{"formula": "trigonal Hg4SiGe3Te4", "sg": "P3m1", "case": "-2.25% biaxial strain in the (0001) plane", "xc": "r2SCAN", "electronic DOS in a window of about ±0.4 eV centered on the Fermi energy [states/eV per atom]": 0.217, "direction-averaged in-plane stress σ_ip (positive for tension) [GPa]": -0.666}
{"formula": "monoclinic Pd3TeS5", "sg": "Cm", "xc": "r2SCAN+D3(BJ)", "electronic DOS in a window of about ±0.4 eV centered on the Fermi energy [states/eV per atom]": 0.307, "ω_max(Γ) of the simulation cell [cm⁻¹]": 327.5}
{"formula": "tetragonal Ru2CuAl3", "sg": "P4/mmm", "xc": "HSE06", "electronic DOS in a window of about ±0.4 eV centered on the Fermi energy [states/eV per atom]": 0.206}
{"formula": "tetragonal SrCaLa4In2N2", "sg": "I4/mmm", "xc": "rSCAN", "electronic DOS in a window of about ±0.4 eV centered on the Fermi energy [states/eV per atom]": 0.468}
{"formula": "monoclinic MoW2Ru3Ni6", "sg": "C2/m", "xc": "vdW-DF", "electronic DOS in a window of about ±0.4 eV centered on the Fermi energy [states/eV per atom]": 0.824}
{"formula": "Sr2YScPt4Zn2", "sg": "C222", "xc": "r2SCAN+SOC", "electronic DOS in a window of about ±0.4 eV centered on the Fermi energy [states/eV per atom]": 0.504, "energy of mixing ΔE_mix (reference states: SrScPt2Zn and SrYPt2Zn, both in space group I-4m2) [meV/atom]": 2.968}
{"formula": "rhombohedral Cu3Sn2Pb", "sg": "R32", "case": "on the lattice of Ir3Sn2Pb", "xc": "HSE12", "remark": "doubtful", "electronic DOS in a window of about ±0.4 eV centered on the Fermi energy [states/eV per atom]": 0.284}
{"formula": "tetragonal CrRh2Sn", "sg": "I4/mmm", "case": "-1% uniaxial strain along [110]", "xc": "PBEsol", "electronic DOS in a window of about ±0.4 eV centered on the Fermi energy [states/eV per atom]": 0.551, "ω_max(Γ) of the simulation cell [cm⁻¹]": 257.6, "highest spin moment of any atom [μB]": 2.670, "energy relative to the unstrained structure [meV/atom]": 1.112, "uniaxial tensile stress (negative in compression) [GPa]": -2.668}
{"formula": "tetragonal Ti4Cr4C3N", "sg": "I4mm", "xc": "LDA", "electronic DOS in a window of about ±0.4 eV centered on the Fermi energy [states/eV per atom]": 0.427}
{"formula": "trigonal HfZrTiTe6", "sg": "P312", "xc": "HSE06+D3(BJ)", "electronic DOS in a window of about ±0.4 eV centered on the Fermi energy [states/eV per atom]": 0.262}
{"formula": "rhombohedral Zr2VW", "sg": "R-3m", "xc": "PBEsol", "electronic DOS in a window of about ±0.4 eV centered on the Fermi energy [states/eV per atom]": 1.391, "highest spin moment of any atom [μB]": 1.922}
{"formula": "orthorhombic Mg3Hf3NiPd5", "sg": "Cmm2", "case": "at 16 GPa", "xc": "optB88-vdW", "electronic DOS in a window of about ±0.4 eV centered on the Fermi energy [states/eV per atom]": 0.642}
{"formula": "monoclinic Sc4Si3Ge", "sg": "Cm", "xc": "PBEsol", "electronic DOS in a window of about ±0.4 eV centered on the Fermi energy [states/eV per atom]": 0.523, "Voigt–Reuss–Hill shear modulus [GPa]": 72.12, "polycrystalline Young's modulus (Hill) [GPa]": 176.3, "ω_max(Γ) of the simulation cell [cm⁻¹]": 387.5, "energy of mixing ΔE_mix (reference states: ScSi and ScGe, both in space group Cmcm) [meV/atom]": 4.255, "polycrystalline Poisson's ratio ν (Hill average)": 0.222}
{"formula": "Mn4Fe2AlPb", "sg": "I4/mmm", "xc": "LDA", "remark": "doubtful: it relaxed to a cell whose proportions differ from the given one's by over 8%", "electronic DOS in a window of about ±0.4 eV centered on the Fermi energy [states/eV per atom]": 1.152, "DOS spin polarization near E_F [%]": 19.19, "highest spin moment of any atom [μB]": 1.788, "energy of mixing ΔE_mix (reference states: Mn2FePb and Mn2FeAl, both in space group P4/mmm) [meV/atom]": 65.69}
{"formula": "rhombohedral Re4S4Te3Se", "sg": "R3m", "case": "+1% biaxial strain in the (0001) plane, other dimensions held", "xc": "PBEsol", "electronic DOS in a window of about ±0.4 eV centered on the Fermi energy [states/eV per atom]": 0.133, "energy relative to the unstrained structure [meV/atom]": 2.585, "direction-averaged in-plane stress σ_ip (positive for tension) [GPa]": 1.972}
{"formula": "orthorhombic ZrNi2Cu3", "sg": "Cmmm", "xc": "HSE06", "electronic DOS in a window of about ±0.4 eV centered on the Fermi energy [states/eV per atom]": 0.427}